Calculated properties

[DFT-r2SCAN] interstitial H in amorphous InGaZnO4, 168-atom sample no. 1 (remark: a learned potential made the glass; not checked against measurements; the RPA puts such levels lower in energy): thermodynamic transition level (+1/-1) below EC (most favorable site per charge state, only hydride configurations at q = -1) = -0.94 eV, energy of the conduction band minimum relative to the (+1/-1) transition level, between each charge state's most favourable site = -0.64 eV